Calculated properties

r2SCAN+D3(BJ) gives HfZrSe2Te2 in P-3m1 (biaxial ε∥ = +1.5%, (0001) plane) a volume of 28.6 Å³/atom.